DFT results

Calculations on NaSbN2 (I-42d) with GGA-PBEsol yield a crystallographic density Dx of 4.631 g/cm^3, a mean nearest-neighbour (NN) spacing of 2.113 angstrom, a length of lattice vector a of 5.562 angstrom, a c lattice constant of 8.010 angstrom and an average distance d_avg from Sb to the 4 nearest atoms of 2.003 angstrom.
Calculations on an isolated sheet of InSb3Se3Te3 (Cm) (1-layer) with PBE+D3(BJ) (remark: doubtful) yield an E_vac − E_CBM of 4.81 eV.